Calculated properties

Q: What does harmonic transition-state theory on optB88-vdW//rev-vdW-DF2 give for N₂* dissociation to 2 N* on NH/Ir(111) at a coverage of 7.8 NH/nm² (surface cell area 1.03 nm²) (remark: the same calculation in rev-vdW-DF2 missed its lab check on clean surfaces' barriers; the layer has a lower arrangement that the search missed; the layer rearranges into a higher form than its reference, and a lower one may exist)?
A: The log10(k_rev/s⁻¹) at 300 °C, per site at unit coverages is -2.5 and the log10(s_r) at 300 °C, with s_r the reactive sticking coefficient without blocking by the layer is -31.8.

Q: What does harmonic transition-state theory on r2SCAN+rVV10//rev-vdW-DF2 give for SiCl₄* dissociation into SiCl₃* and Cl* on the Si-terminated (112) surface of tetragonal WSi₂ with 2.4 preadsorbed O atoms per nm² (surface cell area 1.24 nm²) (remark: the same calculation in rev-vdW-DF2 missed its lab check on clean surfaces' barriers; the surface itself rearranges; the layer has a lower arrangement that the search missed; counts from the reactant's rearranged layer; the top may be too high, as its layer is in a higher form than the reactant's)?
A: The log10(k_rev/s⁻¹) at 300 °C, per site at unit coverages is -10.4.

Task: estimate the harmonic transition-state theory on optB88-vdW//rev-vdW-DF2 result for the surface reaction BH₃(ads) + F(ads) → BH₂(ads) + HF(ads) on Ru(0001) bearing 11.8 preadsorbed F per nm² (surface cell area 1.02 nm²) (remark: the same calculation in rev-vdW-DF2 missed its lab check on clean surfaces' barriers; an adsorbed state may be short-lived; only an estimate, as no saddle converged).
Answer: log10(k_rev/s⁻¹) at 300 °C, per site at unit coverages -7.2

Task: estimate the harmonic transition-state theory on r2SCAN+rVV10//rev-vdW-DF2 result for the reaction Si₃H₈* → SiH₃SiH₂SiH₂* + H* on Ru/Si-terminated CsCl-type RuSi(110) precovered with 12.3 O per nm² (surface cell area 0.97 nm²) (remark: the same calculation in rev-vdW-DF2 missed its lab check on clean surfaces' barriers; the surface itself rearranges; an adsorbed state may be short-lived; the layer rearranges into a lower form than its reference; the layer has a lower arrangement that the search missed; counts from the reactant's rearranged layer; the search may have missed a lower arrangement of the layer; may include a further rebuilding of the surface).
Answer: log10(k_rev/s⁻¹) at 300 °C, per site at unit coverages 6.6

Q: What does harmonic transition-state theory on rev-vdW-DF2 give for the reaction HCOOH* → COOH* + H* on Mo(321) precovered with 7.2 Cl per nm² (1.11 nm² cell) (remark: this method missed its lab check on clean surfaces' barriers; the barrier may be too high, as the path starts above the reactants' lowest state)?
A: The log10(k_rev/s⁻¹) at 300 °C, per site at unit coverages is 2.4.

Task: estimate the harmonic transition-state theory on r2SCAN+rVV10//rev-vdW-DF2 result for the reaction CoCp(CO)2* + O* → Co(cyclo[CCHCHCHCH])(CO)2* + OH* on Co(0001) (remark: the same calculation in rev-vdW-DF2 missed its lab check on barriers; a ligand is bound by another atom than usual; its magnetic state may differ from rev-vdW-DF2's; an adsorbate's ring lies on the surface, and has nearly left its metal).
Answer: log10(k_rev/s⁻¹) at 300 °C, per site at unit coverages 4.9

Task: estimate the harmonic transition-state theory on r2SCAN+rVV10//rev-vdW-DF2 result for decomposition of SiH₂I₂* to SiHI₂* + H* on Co/Si-terminated CoSi(100) preloaded with 1.9 (EtCp)/nm² (surface cell area 1.56 nm²) (remark: the same calculation in rev-vdW-DF2 missed its lab check on clean surfaces' barriers; the slab's lower magnetic state isn't used).
Answer: log10(k_rev/s⁻¹) at 300 °C, per site at unit coverages 10.9 and log10(s_r) at 300 °C, with s_r the reactive sticking coefficient without blocking by the layer 0.0

Q: What does harmonic transition-state theory on optB88-vdW//rev-vdW-DF2 give for the elementary step TaCl₅* → TaCl₄* + Cl* on the Al termination of Al₃Ta(110) at 4.3 nm⁻² I precoverage (surface cell area 1.4 nm²) (remark: the same calculation in rev-vdW-DF2 missed its lab check on clean surfaces' barriers; the layer rearranges into a higher form than its reference, and a lower one may exist; an adsorbed state may be short-lived)?
A: The log10(k_rev/s⁻¹) at 300 °C, per site at unit coverages is 9.6.

Q: What does harmonic transition-state theory on optB88-vdW//rev-vdW-DF2 give for SiH₂I₂* → SiH₂I* + I* on the Ni-terminated (100) surface of δ-Ni₂Si (b < a < c setting) with 5.7 CO/nm² preadsorbed (surface cell area 1.05 nm²) (remark: the same calculation in rev-vdW-DF2 missed its lab check on clean surfaces' barriers; the layer rearranges into a higher form than its reference, and a lower one may exist)?
A: The log10(k_rev/s⁻¹) at 300 °C, per site at unit coverages is 2.6 and the log10(s_r) at 300 °C, with s_r the reactive sticking coefficient without blocking by the layer is 0.0.

Q: What does harmonic transition-state theory on r2SCAN+rVV10//rev-vdW-DF2 give for the SiH₄* + Cl* → SiH₃* + HCl* reaction on Ni/Si-terminated NiSi(111) predosed to 6.9 Cl per nm² (surface cell area 1.16 nm²) (remark: the same calculation in rev-vdW-DF2 missed its lab check on clean surfaces' barriers; the surface itself rearranges; DFT didn't follow the whole path)?
A: The log10(k_rev/s⁻¹) at 300 °C, per site at unit coverages is 1.2.

Q: What does harmonic transition-state theory on RPBE//rev-vdW-DF2 give for the decomposition of surface-bound C₂H₆ to 2 surface-bound CH₃ fragments on the Pt(111) facet?
A: The log10(k_rev/s⁻¹) at 300 °C, per site at unit coverages is -9.3 and the common logarithm of the reaction probability per molecule striking the surface from the gas at 300 °C is -26.9.

Task: estimate the harmonic transition-state theory on r2SCAN+rVV10//rev-vdW-DF2 result for the reaction TiO(CH3CH(CH3)O)3* → Ti(CH3CH(CH3)O)3* + O* on N/Ti-terminated TiN(100) (remark: the same calculation in rev-vdW-DF2 missed its lab check on barriers; a lower minimum than the products' lies just after the saddle).
Answer: log10(k_rev/s⁻¹) at 300 °C, per site at unit coverages 6.8

Q: What does harmonic transition-state theory on optB88-vdW//rev-vdW-DF2 give for Si₂H₆* dissociation into SiH₃SiH₂* and H* on the Si-terminated (112) surface of tetragonal MoSi₂ with 5.6 preadsorbed I atoms per nm² (surface cell area 1.24 nm²) (remark: the same calculation in rev-vdW-DF2 missed its lab check on clean surfaces' barriers; the surface itself rearranges; the layer rearranges into a higher form than its reference, and a lower one may exist; the barrier may be far too high, as the path may not begin at the reactant's lowest pose; the search may have missed a lower arrangement of the layer)?
A: The log10(k_rev/s⁻¹) at 300 °C, per site at unit coverages is 5.2.

Task: estimate the harmonic transition-state theory on optB88-vdW//rev-vdW-DF2 result for Si₂H₆ decomposition (Si₂H₆* → 2 SiH₃*) on Si-terminated CoSi₂(111) predosed with 6.3 CH₂CHCH₂ per nm² (surface cell area 1.12 nm²) (remark: the same calculation in rev-vdW-DF2 missed its lab check on clean surfaces' barriers; the surface itself rearranges; the layer rearranges into a higher form than its reference, and a lower one may exist; the search may have missed a lower arrangement of the layer; no saddle, and the path may rise further).
Answer: log10(k_rev/s⁻¹) at 300 °C, per site at unit coverages 0.3

Task: estimate the harmonic transition-state theory on RPBE//rev-vdW-DF2 result for the reaction Hf(cyclo[CCHCHCHCH])CpCl2* → HfCpCl2* + cyclo[CCHCHCHCH]* on Si-terminated HfSi(210) (axes b < c < a) (remark: no saddle was found on the path).
Answer: log10(k_rev/s⁻¹) at 300 °C, per site at unit coverages 0.9

Q: What does harmonic transition-state theory on r2SCAN+rVV10//rev-vdW-DF2 give for the elementary step *SiBrCl → *SiCl + *Br over Sc/Si-terminated ScSi(010) (lattice parameters ordered c < a < b) (remark: the same calculation in rev-vdW-DF2 missed its lab check on barriers; a bond is so stretched that an adsorbate may be little more than its pieces; the saddle is mainly another motion than the bond's breaking)?
A: The log10(k_rev/s⁻¹) at 300 °C, per site at unit coverages is 0.2.

Task: estimate the harmonic transition-state theory on rev-vdW-DF2 result for chlorine abstraction from adsorbed Al(CH₃CH(CH₂)CH₃)3Cl by the aluminum/iridium-terminated (110) face of IrAl to leave Al(CH₃CH(CH₂)CH₃)3 and Cl on the surface (remark: this method missed its lab check on barriers; the saddle has no imaginary mode on a rigid slab; the barrier may be too low, as DFT didn't follow the whole path).
Answer: log10(k_rev/s⁻¹) at 300 °C, per site at unit coverages 6.2

Q: What does harmonic transition-state theory on RPBE//rev-vdW-DF2 give for the reaction SiH3CH3* → CH3* + SiH3* on Si-terminated NbSi2(10-12) precovered with 7.8 CH3O per nm² (1.53 nm² cell) (remark: the surface itself rearranges; the layer rearranges into a higher form than its reference, and a lower one may exist; only an estimate, as no saddle converged)?
A: The log10(k_rev/s⁻¹) at 300 °C, per site at unit coverages is -1.4 and the log10(s_r) at 300 °C, with s_r the reactive sticking coefficient without blocking by the layer is -37.7.

Task: estimate the harmonic transition-state theory on rev-vdW-DF2 result for dissociation of adsorbed SiH₃OC(CH₃)(CHC(CH₃)(O)) into adsorbed SiH₂OC(CH₃)(CHC(CH₃)(O)) and an adsorbed H atom on the (100) surface of Rh (remark: this method missed its lab check on barriers; it probably has a faster way to split; no saddle, as the path falls straight to the products; a reactant or product has no intact minimum; further bonds break past the saddle).
Answer: log10(k_rev/s⁻¹) at 300 °C, per site at unit coverages -9.2

Q: What does harmonic transition-state theory on r2SCAN+rVV10//rev-vdW-DF2 give for the reaction IrCl(CO)* → IrCl* + CO* on Si-terminated IrSi(011) (axes b < a < c) precovered with 2.5 Cl per nm² (surface cell area 1.57 nm²) (remark: the same calculation in rev-vdW-DF2 missed its lab check on clean surfaces' barriers)?
A: The log10(k_rev/s⁻¹) at 300 °C, per site at unit coverages is 8.1.

Task: estimate the harmonic transition-state theory on r2SCAN+rVV10//rev-vdW-DF2 result for the reaction Ru(C6H6)* → Ru(cyclo[CCHCHCHCHCH])* + H* on Al/Ru-terminated RuAl(110) (remark: the same calculation in rev-vdW-DF2 missed its lab check on barriers; an adsorbate's ring lies on the surface, and has nearly left its metal; the slab's lower magnetic state isn't used).
Answer: log10(k_rev/s⁻¹) at 300 °C, per site at unit coverages 2.1

Task: estimate the harmonic transition-state theory on r2SCAN+rVV10//rev-vdW-DF2 result for the reaction Ni(tmeda)Cl* + Al(CH3)3Cl* → Ni(tmeda)(CH3)Cl* + Al(CH3)2Cl* on Al/Ni-terminated NiAl(110) (tmeda: tetramethylethylenediamine) (remark: the same calculation in rev-vdW-DF2 missed its lab check on barriers; a bond is so stretched that an adsorbate may be little more than its pieces; only an estimate, as no saddle converged; further bonds break past the saddle).
Answer: log10(k_rev/s⁻¹) at 300 °C, per site at unit coverages 5.0

Q: What does harmonic transition-state theory on RPBE//rev-vdW-DF2 give for the SiH₂I₂* → SiHI₂* + H* step on a RhSi(011) surface (MnP type, b < a < c) terminated by Si and precovered with 12.6 Si atoms per nm² (surface cell area 1.58 nm²) (remark: the search may have missed a lower arrangement of the layer)?
A: The log10(k_rev/s⁻¹) at 300 °C, per site at unit coverages is 1.9 and the common logarithm of the reaction probability per molecule striking the surface from the gas at 300 °C is -11.0.

Task: estimate the harmonic transition-state theory on r2SCAN+rVV10//rev-vdW-DF2 result for the reaction Si₂H₆* → SiH₃SiH₂* + H* on Si-terminated PtSi(011) (axes b < a < c) precovered with 15.8 Si per nm² (surface cell area 1.58 nm²) (remark: the same calculation in rev-vdW-DF2 missed its lab check on clean surfaces' barriers; the surface itself rearranges; the layer rearranges into a lower form than its reference; an adsorbed state may be short-lived; the search may have missed a lower arrangement of the layer).
Answer: log10(k_rev/s⁻¹) at 300 °C, per site at unit coverages -4.3

Task: estimate the harmonic transition-state theory on r2SCAN+rVV10//rev-vdW-DF2 result for the reaction Hf(NH2)(Cp)* + H* → Hf(NH2)* + CpH* on Hf/N-terminated HfN(100) (remark: the same calculation in rev-vdW-DF2 missed its lab check on barriers; close to its periodic image, so may depend on the cell's size; only an estimate, as no saddle converged).
Answer: log10(k_rev/s⁻¹) at 300 °C, per site at unit coverages 9.5

Q: What does harmonic transition-state theory on RPBE//rev-vdW-DF2 give for the reaction Al(CH3)3Cl* + WO2Cl* → Al(CH3)2Cl* + WO2(CH3)Cl* on W(110) (remark: only an estimate, as no saddle converged)?
A: The log10(k_rev/s⁻¹) at 300 °C, per site at unit coverages is -0.8.

Task: estimate the harmonic transition-state theory on RPBE//rev-vdW-DF2 result for the reaction Zr(CH3O)(MeCp)2(CH3)* → Zr(CH3O)(MeCp)2(CH2)* + H* on Al-terminated D023-ZrAl3(110).
Answer: log10(k_rev/s⁻¹) at 300 °C, per site at unit coverages 2.4 and common logarithm of the reaction probability per molecule striking the surface from the gas at 300 °C -16.6

Task: estimate the harmonic transition-state theory on r2SCAN+rVV10//rev-vdW-DF2 result for the reaction AlCpI2* → AlI2* + (Cp)* on Al/Cu-terminated η2-CuAl(001) (axes b < c < a) (remark: the same calculation in rev-vdW-DF2 missed its lab check on barriers).
Answer: log10(k_rev/s⁻¹) at 300 °C, per site at unit coverages 5.5 and common logarithm of the reaction probability per molecule striking the surface from the gas at 300 °C 0.0